DFT results

An O atom (bonded to 1 In and 2 Ga; 2.86 Å from the defect) at an O vacancy (charge +2; the missing O was bonded to 1 In and 2 Ga; nearest metals Ga at 2.2 Å, Ga at 2.4 Å, Ga at 2.8 Å, Ga at 2.8 Å and In at 2.9 Å) in a-InGaO (In:Ga = 1:5) was studied in LAK on r²SCAN geometries (remark: such values missed their lab check; a learned potential made the glass; the sign means little, as η is near 1), where its nuclear quadrupole coupling constant C_Q of ¹⁷O equals 4.47 MHz.
An O atom (neighbours Ga at 1.80 Å (which has 4 O), Ga at 1.83 Å (4 O), Zn at 2.14 Å (3 O); 3.13 Å from the defect) at interstitial H (charge -1; as H on metal; nearest metals Zn at 1.6 Å, Zn at 1.8 Å, Zn at 3.1 Å, Zn at 3.2 Å and Ga at 3.3 Å) in a-GaZnO (Ga:Zn = 1:5) was studied in HSE06 on r²SCAN geometries (remark: such values missed their lab check; a learned potential made the glass; usually not the lowest form at this charge), where its nuclear quadrupole coupling constant C_Q of ¹⁷O equals -4.82 MHz and its quadrupole asymmetry parameter η equals 0.64.
Within LAK on r²SCAN geometries, an O atom (bonded to 1 In and 2 Zn; to 2 In and 2 Zn without the defect; 2.28 Å from the defect) at an O vacancy holding two H (charge +2; as one H on metal and a hydroxyl; the missing O was bonded to 1 Ga and 3 Zn; nearest metals Zn at 1.9 Å, Zn at 2.0 Å, Zn at 2.3 Å, Ga at 3.1 Å and Zn at 3.4 Å) in amorphous 2:1:3 indium-gallium-zinc oxide (remark: such values missed their lab check; a learned potential made the glass) is found to have a nuclear quadrupole coupling constant C_Q of ¹⁷O of 3.39 MHz.
Within LAK on r²SCAN geometries, an O atom (bonded to 1 In, 2 Ga and 1 Zn; 3.63 Å from the defect) at an O vacancy (charge +2; the missing O was bonded to 1 In, 1 Ga and 1 Zn; nearest metals Zn at 2.3 Å, In at 2.4 Å, Ga at 2.6 Å, In at 3.0 Å and In at 3.2 Å) in amorphous 2:3:1 indium-gallium-zinc oxide (remark: such values missed their lab check; a learned potential made the glass; includes a lasting rearrangement of the glass) is found to have a nuclear quadrupole coupling constant C_Q of ¹⁷O of 3.65 MHz.